Simulation summary

triclinic C$_4$H$_8$N$_2$O$_2$Se in #2, (010) biaxial strain, ε$_∥$ = +1%, ε$_⊥$ = 0 by HSE06+D3 (remark: doubtful: the cell may not be fully relaxed) → conduction-band effective mass 3.26 m_e